formula  symmetry  case  functional  remark  log10 of the vacancies per host atom needed to trap half of the H (100 °C)  log10 of the vacancies per host atom needed to trap half of the H (400 °C)  log10 of the vacancies per host atom needed to trap half of the H (800 °C)
orthorhombic Si₂Ti  Fddd, orthorhombic  one H atom captured by the Ti monovacancy  RPBE on rescaled r²SCAN geometries  not checked against measurements  -4.4  -2.6  -1.8
hexagonal NTa  P6̄m2, hexagonal  one H atom captured by the N monovacancy  r²SCAN+rVV10 on rescaled r²SCAN geometries  not checked against measurements  -9.7  -5.9  -4.2
cubic Ir  Fm3̄m, cubic  H bound to a monovacancy  PBEsol on rescaled r²SCAN geometries  not checked against measurements  -12.3  -6.9  -4.4
Mo2C  Pbcn  H trapped at a vacancy of C  r²SCAN+rVV10 on rescaled r²SCAN geometries  not checked against measurements  -8.9  -5.0  -3.3